Computed values

According to r2SCAN+rVV10, Cl8IPa2 (space group C2/m) has a magnetization of 0.030 T.